DFT results

rev-vdW-DF2 run on cyclo-C(CH3)(NCH3)N(CH3)Si adsorbed on Ni(111) (remark: a bond is so stretched that an adsorbate may be little more than its pieces; some starts fell apart, so it may be short-lived) finished: minimum adsorbate–surface N–Ni distance = 1.94 Å, minimum adsorbate–surface C–Ni distance = 1.99 Å, minimum adsorbate–surface Si–Ni distance = 2.15 Å, longest C–N bond in the adsorbed species = 1.48 Å, C–C bond length in the adsorbate = 1.52 Å, d(Si–N) in the adsorbate = 1.73 Å